Computed values

DFT (PBE) gives orthorhombic zinc silicon nitride in Pna21 (remark: without LO-TO splitting) a top optical phonon of 907 cm-1.